First-principles data

According to HSE06 + spin-orbit coupling, holes in the valence band of Ba₄PdO₆ [R-3c] has a S at carrier concentration 1e+18 cm⁻³ and T = 300 K of 534 uV/K, a S at carrier concentration 1e+19 cm⁻³ and T = 300 K of 337 uV/K, a S at carrier concentration 1e+20 cm⁻³ and T = 300 K of 154 uV/K and a S at carrier concentration 1e+21 cm⁻³ and T = 300 K of 53 uV/K.